1. Ti<sub>4</sub>Al<sub>2</sub>BiSb (Pmmm, No. 47), superlattice, 1/1 stacking: DFT (PBE) mean distance from Sb to its 12 nearest neighbours 2.944 Å